Relaxed structures from a DFT study of interstitial F at the Σ5 (310)[001] symmetric tilt grain boundary in fluorite NiSi2

They can include metastable forms and reference structures, such as a clean host or a free molecule. Learned potentials proposed many of the starting structures, and made any amorphous part.

A slab (FNi56Si112), relaxed in r2SCAN with the first 26 atoms held:
169
Lattice="5.3861 8.5162 0 -5.3861 8.5162 0 0 0 37.64" pbc="T T F"
Ni -0.23 6.217 18.13
Ni -0.23 14.733 18.13
Si -4.056 10.479 18.212
Si 1.33 10.479 18.212
Si -1.439 10.577 18.234
Si 3.947 10.577 18.234
Si -1.525 4.531 19.101
Si -1.525 13.046 19.101
Si 1.354 4.805 19.171
Ni -2.628 8.946 19.198
Ni 2.758 8.946 19.198
Si 1.354 13.321 19.171
Ni -4.043 7.02 19.839
Si -1.496 6.996 19.829
Ni 1.343 7.019 19.839
Si 3.89 6.996 19.829
Si 0.082 2.97 19.974
Si 0.082 11.487 19.974
Ni -2.606 5.163 21.07
Ni 2.78 5.162 21.07
Si -3.947 8.991 21.174
Si 1.439 8.991 21.174
Si -1.452 9.127 21.224
Si 3.934 9.127 21.224
Ni 0.034 2.175 22.011
Ni 0.034 10.691 22.011
Si 2.554 12.667 6.518
F -1.422 14.132 6.559
Si 1.357 2.593 7.247
Si -1.564 10.97 7.273
Si 0.864 11.372 7.452
Si -0.991 3.213 7.724
Si -1.001 13.294 7.87
Si 0.782 4.841 8.051
Ni -0.071 1.065 8.218
Ni -0.135 9.496 8.236
Si 1.399 13.939 8.187
Si -4.022 7.861 8.771
Si -1.559 7.834 8.913
Si 1.379 7.901 8.902
Si 3.806 7.93 8.891
Ni -2.744 12.124 8.988
Ni 2.515 12.13 9.066
Ni -0.06 6.224 9.749
Ni -0.216 14.66 9.685
Si -1.488 10.362 9.818
Si 1.22 10.389 9.815
Si 3.898 10.403 9.803
Si -4.128 10.453 9.81
Si -1.445 4.541 10.569
Si 1.223 4.487 10.581
Si -1.483 13.002 10.647
Si 1.175 13.017 10.65
Ni -2.864 8.728 10.709
Ni 2.578 8.809 10.791
Si -4.235 7.036 11.408
Si -1.448 7.039 11.404
Si 1.207 7.08 11.429
Si 3.913 7.063 11.405
Ni -0.106 2.797 11.492
Ni -0.157 11.28 11.51
Ni -2.845 5.393 12.318
Ni 2.555 5.386 12.313
Si -1.504 9.6 12.348
Si -4.18 9.605 12.359
Si 1.207 9.624 12.388
Si 3.93 9.652 12.375
Si -1.487 3.681 13.12
Si 1.231 3.672 13.149
Ni -0.156 7.908 13.164
Si -1.501 12.18 13.154
Si 1.221 12.18 13.151
Ni -0.156 16.412 13.158
Si -1.517 6.246 14.014
Si 1.211 6.247 14.006
Si 3.877 6.243 14.017
Ni -2.825 10.492 14.045
Si 1.214 14.764 14.018
Ni 2.576 10.516 14.056
Ni -0.14 4.535 14.794
Ni -0.14 13.047 14.801
Si -4.19 8.788 14.86
Si -1.47 8.794 14.882
Si 1.201 8.799 14.858
Si 3.913 8.795 14.875
Si -1.458 2.861 15.708
Si 1.206 2.86 15.7
Ni -2.863 7.134 15.731
Ni 2.521 7.135 15.72
Si -1.462 11.364 15.703
Si 1.213 11.382 15.711
Ni -0.099 1.144 16.541
Si -1.5 5.407 16.483
Si 1.178 5.407 16.516
Ni -0.094 9.664 16.545
Si -1.502 13.925 16.484
Si 1.178 13.921 16.52
Ni -2.834 12.257 17.332
Ni 2.555 12.261 17.341
Si -1.475 7.994 17.391
Si 3.908 7.992 17.391
Si -4.135 7.939 17.603
Si 1.25 7.938 17.602
Si -4.003 6.657 22.082
Si 1.383 6.657 22.083
Si -1.302 6.675 22.176
Si 4.083 6.675 22.176
Si -1.335 3.992 22.709
Si 1.429 3.998 22.71
Si -1.335 12.509 22.71
Si 1.429 12.514 22.709
Ni -2.645 8.308 23.073
Ni 2.74 8.307 23.074
Ni 0.05 5.704 23.704
Si -4.002 10.022 23.745
Si 1.383 10.022 23.745
Ni 0.05 14.22 23.704
Si -1.296 10.026 23.768
Si 4.09 10.025 23.768
Si -4.013 7.401 24.64
Si 1.373 7.401 24.641
Ni -2.651 11.721 24.56
Ni 2.735 11.721 24.559
Si -1.278 7.414 24.668
Si 4.108 7.414 24.668
Ni 0.055 0.624 25.442
Si -1.29 4.853 25.392
Si 1.383 4.851 25.398
Ni 0.054 9.14 25.442
Si -1.29 13.37 25.393
Si 1.383 13.367 25.398
Si -1.313 2.315 26.279
Si 1.408 2.316 26.28
Ni -2.649 6.518 26.29
Ni 2.737 6.518 26.29
Si -1.313 10.831 26.28
Si 1.408 10.832 26.279
Ni 0.044 3.991 27.087
Si -3.963 8.267 27.103
Si -1.329 8.267 27.103
Si 1.424 8.267 27.103
Si 4.058 8.267 27.103
Ni 0.045 12.507 27.087
Ni -2.643 9.942 27.924
Ni 2.744 9.943 27.923
Si -1.293 5.671 27.983
Si 1.383 5.67 27.982
Si -1.293 14.187 27.983
Si 1.383 14.187 27.983
Ni 0.045 7.412 28.638
Ni 0.044 15.928 28.638
Si -1.333 3.157 28.884
Si 1.426 3.154 28.878
Si -1.333 11.673 28.884
Si 1.426 11.671 28.878
Ni -2.649 4.892 29.619
Ni 2.737 4.891 29.619
Si -3.996 9.034 29.715
Si -1.296 9.036 29.721
Si 1.39 9.035 29.714
Si 4.09 9.037 29.72
Ni 0.049 2.183 30.316
Ni 0.049 10.699 30.316
Si -1.155 6.489 30.468
Si 1.248 6.487 30.469
Si -1.157 15.006 30.468
Si 1.246 15.003 30.469
Ni -2.648 7.997 31.139
Ni 2.738 8 31.14
